DFT results

Within r2SCAN, C on O's site in MgO (Fm-3m) (charge +4, C relaxed off the site, like an interstitial beside a vacancy) is found to have a smallest eigenvalue of the on-site force-constant matrix of C of 24.3 eV/Å², an on-site IFC of C (intermediate axis) of 24.3 eV/Å² and an on-site IFC of C (stiffest axis) of 32.0 eV/Å².